Computed values

crystal  symmetry  system  theory  remark  result  experiment
LuHfNbAl  Pmm2  -  PET-OMat-S (machine-learned potential)  -  isotropic shear modulus μ (Hill approximation) 22.60 GPa; Young's modulus (Voigt–Reuss–Hill average) 62.61 GPa; Hill-averaged Poisson ratio 0.385; longitudinal wave velocity of the polycrystalline aggregate 3.599 km s⁻¹; transverse elastic wave velocity in the polycrystal 1.557 km s⁻¹; θD^el 189.6 K  -
monoclinic Al1 Ga1 In2 O6  Cm, no. 8  -  DFT (LDA)  -  volume per atom 11.4 Å³ per atom  -
monoclinic O8 V3 Zr1  C2/m, no. 12  uniaxial strain ε = -1% along [010]  PET-OMat-S (machine-learned potential)  -  volume per atom 10.9 Å³ per atom  -
CsCl-type caesium bromide  Pm-3m, no. 221  pressure: 1 GPa  PBEsol+D3  -  electron band mass 0.40 m_e  -
Sb2Te3  R-3m  +1.5% uniaxial strain along [11-20]  PBE+D3(BJ)  -  elastic strain energy 1.096 meV atom⁻¹; uniaxial stress (tension positive) 0.742 GPa  -
matlockite PbFCl  -  -1.5% biaxial strain parallel to (001)  RPBE  doubtful  mh* (harmonic average over directions) 0.988 m_e  -
NbC  P63/mmc  -  PW91  -  heat of formation -0.51 eV per atom  NbC (NaCl type, Fm-3m): formation enthalpy = -33 kcal/mol (298 K)
RuNi3GeSi3  R3  -  DFT (r2SCAN)  -  heat of formation -0.41 eV per atom  -